Calculated properties

We ran r2SCAN on a •Si≡C_3 centre near the polar-face 4H-SiC/SiO2 interface (0.8 Å into the 4H-SiC from interface 1, the Si face, (0001), of 4H-SiC against SiO2, total charge 0, reaction: Si-H + HF → Si-F + H2) (remark: one path at one site in one model; not checked against measurements) and found that its energy of the reaction's starting structure, taking the isolated uncharged passivated site plus HF in vacuum as zero is -0.40 eV, its saddle-point energy measured from the neutral passivated site and a gas-phase HF molecule at infinite separation is 0.96 eV, its relative energy of the final state (zero = neutral passivated site alone + HF gas) is -1.02 eV and its reaction energy referenced to isolated reactants, with the products fully separated is -1.09 eV.